First-principles data

Q: What does MS-B86bl give for neutral Zr on the Al site in ZrAgAl [P31m, trigonal] (27-atom simulation cell)?
A: The density of states within about 0.4 eV of the Fermi level is 0.711 states/eV per atom.

Task: estimate the WC result for Ti at the Hf position in Hf2VRh5 [Pbam, orthorhombic] (1 out of 8).
Answer: density of states within about 0.4 eV of the Fermi level 0.750 states/eV per atom